{"compound": "LaScPt2Zn", "space_group": "I-4m2", "method": "PET-OMAD-S (machine-learned potential)", "bulk modulus [GPa]": 104}
{"compound": "K2Li2HfSe4", "space_group": "#12", "method": "DFT-PBEsol", "bulk modulus [GPa]": 34}
{"compound": "HfFeB4", "space_group": "#65", "method": "MACE-MPA-0 (machine-learned potential)", "bulk modulus [GPa]": 302}
{"compound": "Pd3B2", "space_group": "#167", "method": "DFT-PBEsol", "bulk modulus [GPa]": 204}
{"compound": "Sc3TiNiPd3", "space_group": "C2/c", "method": "PET-OMat-S (machine-learned potential)", "bulk modulus [GPa]": 115}
{"compound": "Nb3W6Ta2Mo", "space_group": "#71", "method": "DFT-PBEsol", "bulk modulus [GPa]": 265}
{"compound": "ScCoFeGe2", "space_group": "#119", "method": "DFT-PBEsol", "bulk modulus [GPa]": 152}
{"compound": "K2SrZn2SeS3", "space_group": "#8", "method": "SevenNet-0+D3(BJ) (machine-learned potential)", "bulk modulus [GPa]": 28}
{"compound": "In2ScAgPd2", "space_group": "#107", "method": "MACE-MPA-0 (machine-learned potential)", "bulk modulus [GPa]": 83}
{"compound": "BaAg2Zn2", "space_group": "Fmmm", "method": "DFT-r2SCAN", "bulk modulus [GPa]": 51}
{"compound": "Rh4NiPt3Ge4", "space_group": "#215", "method": "PET-OMat-S (machine-learned potential)", "bulk modulus [GPa]": 179}
{"compound": "Sc6RhAs2", "space_group": "#189", "method": "DFT-PBEsol", "bulk modulus [GPa]": 91}
{"compound": "Nb5S2", "space_group": "#139", "method": "DFT-PBEsol", "bulk modulus [GPa]": 138}
{"compound": "Cd2BiSbO6", "space_group": "#146", "method": "DFT (LDA)", "bulk modulus [GPa]": 124}
{"compound": "Cu2HgSiSe2Te2", "space_group": "#42", "method": "PET-MAD-S 1.6 (machine-learned potential)", "bulk modulus [GPa]": 57}
{"compound": "CrPt3", "space_group": "P63/mmc", "method": "DFT-PBEsol", "bulk modulus [GPa]": 263}